V_O near the a-HfO2/a-SiO2 interface, model 2 (1.0 Å into the amorphous HfO2 from interface 1, total charge 0, reaction: the O vacancy + H2 → 2 H on its cations) was studied in HISS (remark: one path at one site in one model; the H2 is bound to the site; not checked against measurements), where its energy of the initial state relative to the neutral site alone and H2 in the gas equals 0.54 eV, its energy of the transition state relative to the neutral site alone and H2 in the gas equals 0.66 eV and its energy of the final state relative to the neutral site alone and H2 in the gas equals -0.80 eV.

Within RPBE, a normal Al–O bond near the Al2O3/Si interface on the (001) face (1.8 Å into the amorphous Al2O3 from interface 1, the upper (001) face of Si against Al2O3, total charge 0, reaction: Al-O + H2 → Al-H + H-O) (remark: one path at one site in one model; not checked against measurements) is found to have an energy of the initial state relative to the neutral site alone and H2 in the gas of 0.49 eV, an energy of the transition state relative to the neutral site alone and H2 in the gas of 1.96 eV and an energy of the final state relative to the neutral site alone and H2 in the gas of 1.46 eV.

a regular Si-O bond near the interface of Si4O5N2 on Si(001) (1.3 Å into the Si from interface 2, total charge 0, reaction: Si-O + H2 → Si-H + H-O) was studied in r2SCAN+rVV10 (remark: one path at one site in one model; not checked against measurements), where its energy of the initial state relative to the neutral site alone and H2 in the gas equals 0.94 eV, its energy of the transition state relative to the neutral site alone and H2 in the gas equals 2.08 eV and its energy of the final state relative to the neutral site alone and H2 in the gas equals 0.99 eV.

an O vacancy near the interface of amorphous SiO2 on single-layer MoS2 (4.5 Å into the amorphous SiO2 from interface 1, total charge 0, reaction: Si-Si + H2 → Si-H + H-Si) was studied in RPBE (remark: one path at one site in one model; may include a change elsewhere in the stack; not checked against measurements), where its energy of the initial state relative to the neutral site alone and H2 in the gas equals 0.09 eV, its energy of the transition state relative to the neutral site alone and H2 in the gas equals 2.89 eV and its energy of the final state relative to the neutral site alone and H2 in the gas equals 0.08 eV.

Within HSE, O vacancy near the amorphous HfO2/amorphous In3GaZn2O8 interface (2.0 Å into the amorphous In3GaZn2O8 from interface 2, total charge 0, reaction: the O vacancy + H2 → 2 H on its cations) (remark: one path at one site in one model; only one step of a longer route, starting from an intermediate; not checked against measurements) is found to have an energy of the initial state relative to the neutral site alone and H2 in the gas of 0.94 eV and an energy of the transition state relative to the neutral site alone and H2 in the gas of 1.53 eV.